Q: What does OFR2 give for WMoRu2 (Cmmm) (on the lattice of WMoPt2)?
A: The DOS within ~0.2 eV of EF is 1.208 states/eV per atom and the Fermi velocity averaged over the Fermi surface is 4.377 10⁵ m/s.

Q: What does PBEsol give for Sr2FeO2F2 (I4/mmm, no. 139) (under uniaxial strain of -3.6% in the [110] direction, other dimensions fixed)?
A: The magnetization M is 0.39 μB per atom.

Task: estimate the MACE-MPA-0 (machine-learned potential) result for Na2SrPbCl6 (R3, no. 146).
Answer: wavenumber of the lowest-lying optical phonon at the Brillouin zone centre (negative if imaginary) 60.33 cm-1

Q: What does r2SCAN give for HfNbRuZn (I4/mmm, no. 139) (shear strain of +1.12% between the [001] and [110] directions)?
A: The wavenumber of the lowest-lying optical phonon at the Brillouin zone centre (negative if imaginary) is 97.08 cm-1.